Simulation summary

optB88-vdW predicts that RhZn2Ga (0001) (P6_3/mmc) (15.8 Å thick) has an electron work function of 4.43 eV.